First-principles data

compound; symmetry; theory; remark; result
K2NiTeO6; R3; r2SCAN+U; -; ab-plane effective electron mass 2.6 m_0
Ca3CoGa3; C2/m; r2SCAN; -; enthalpy of formation -0.39 eV per atom
WFe3Pt12; P4/mmm; r2SCAN; -; "DOS(E_F) (with SOC) 0.62 per eV per atom; cohesive energy including spin-orbit coupling 5.46 eV per atom"
KSrPuCl6; P-31c; r2SCAN+U; -; site-resolved magnetic moment (Pu) 4.72 μ_B
CmCl3; P6_3/m; r2SCAN shifted to the HSE06 gap; -; "direct absorption onset at α = 1 μm⁻¹ 5.62 eV; calculated absorption edge offset above E_g 0.05 eV; direct absorption onset at α = 10 μm⁻¹ 5.70 eV; α_direct at λ = 589 nm 0.00 per μm; ideal solar cell efficiency for a 0.5 μm thick absorber with direct absorption only 0.0 %"
RbBa2Cl5; Immm; r2SCAN+rVV10; -; enthalpy of formation -2.75 eV per atom
C19H18FNO; P21; r2SCAN+rVV10; -; energy separation between the two highest valence bands 0.00 eV
Cs2PrSmSe4; P2/m; r2SCAN+rVV10; 4f levels left out; calculated min. direct gap 2.07 eV
Li3MnRuO6; C2; r2SCAN+U shifted to the HSE06 gap; -; "long-wavelength refractive index 2.36; optical permittivity ε_opt 5.57; index of refraction at 589 nm 2.54; birefringence Δn at long wavelengths 0.280; optical birefringence at 589 nm 0.347; Abbe no. 8.7"
SrIr2Al9; P6/mmm; r2SCAN; -; "stiffness coefficient c11 176 GPa; stiffness coefficient c12 79.3 GPa; stiffness coefficient c13 45.1 GPa; stiffness coefficient c33 157 GPa; stiffness coefficient c44 64.8 GPa"
Mg4ZrPt5; P4/mmm; r2SCAN; -; "avg. Bader vol. (Mg) 5.1 Å³; avg. Bader vol. (Zr) 13.0 Å³; avg. Bader vol. (Pt) 25.3 Å³"
Ni3Al2B2; Cmmm; r2SCAN; -; "unscreened intraband plasma energy 4.98 eV; smallest principal value of unscreened ħω_p 4.50 eV; energy of the lowest-lying plasmon 21.23 eV; solar absorptivity of the opaque material 47 %; daylight transmittance of a 10 nm film 33 %; width of the hyperbolic region 0.00 eV"
Rb3CrPu2Se6; C2/m; r2SCAN+rVV10; -; magnetic polarization J 0.43 T
Tl4OBrF; P2_1/m; r2SCAN+rVV10; -; "average QTAIM charge of Tl 0.67 e; average QTAIM charge of O -1.18 e; average QTAIM charge of Br -0.67 e; average QTAIM charge of F -0.81 e"
K2BiHgO4; C2; r2SCAN shifted to the HSE06 gap; -; "long-wavelength refractive index 2.13; optical permittivity ε_opt 4.55; index of refraction at 589 nm 2.71; birefringence Δn at long wavelengths 0.242; optical birefringence at 589 nm 0.621; direct absorption onset at α = 1 μm⁻¹ 1.92 eV"
AgPdF4; I4/mcm; r2SCAN; -; "magnetic polarization J 0.14 T; P(E_F) -97 %"
K3VO2S2; P21/c; HSE06; -; "calculated min. direct gap 3.42 eV; calculated fundamental gap including spin–orbit effects 3.41 eV"
Co2IrSi; F-43m; r2SCAN; -; "closest Co–Co contact distance 2.49 Å; distance between the nearest cobalt and iridium atoms 2.49 Å; distance between the nearest cobalt and silicon atoms 2.49 Å"
BaIn2Ge; Cmcm; r2SCAN; -; "Ba-site V_zz 1.61 ×10²¹ V/m²; η of the EFG at Ba 0.69; Ba quadrupolar coupling magnitude 9.20 MHz; frequency of the uppermost Ba NQR line 4.95 MHz; Ge-site V_zz 2.85 ×10²¹ V/m²; η of the EFG at Ge 0.20"
La2Al2Si; Cmcm; r2SCAN; -; "volume scaling exponent of the magnetic moment -0.06; modulus of hydrostatic compression 68.1 GPa"
OsO2; Pa-3; r2SCAN; -; compression modulus 341 GPa
CsTmBeSe3; P2_1/m; r2SCAN+rVV10; -; "electron density-of-states effective mass 0.75 m_0; conduction-band effective DOS at 300 K 1.6e+19 cm⁻³; spacing of the two lowest CBs 0.36 eV; effective mass of holes 0.74 m_0; density of states effective mass of holes 2.0 m_0; effective DOS N_v (T = 300 K) 7.3e+19 cm⁻³"
BaSr2LaRh; P4/mmm; r2SCAN; -; magnetic moment 0.04 μ_B/atom
Sc5MnCu4; P4/mmm; r2SCAN; -; "number of electrons in occupied 3d states per Sc atom 2.0; occupied Sc 3d band centre relative to E_F -1.81 eV; number of electrons in occupied 3d states per Mn atom 5.5; occupied Mn 3d band centre relative to E_F -3.13 eV; number of electrons in occupied 3d states per Cu atom 9.7; occupied Cu 3d band centre relative to E_F -3.36 eV"